Simulation summary

| crystal | case | method | remark | isotropic ²⁰⁵Tl hyperfine coupling a [MHz] | axial ²⁰⁵Tl hyperfine coupling b (A∥ = a + 2b) [MHz] |
|---|---|---|---|---|---|
| diamond cubic Si | substitutional Tl atom (Tl<sub>Si</sub>), charge 0, spin 1/2, about C3v symmetry, nucleus: Tl with 4 Si at 2.52 to 2.64 Å, part of the defect, 2.64 Å from the atom with the most spin | DD-PBE0 on HSE06 geometries | probably depends on the cell's size; the isotropic part lacks core polarization | -809 | 314 |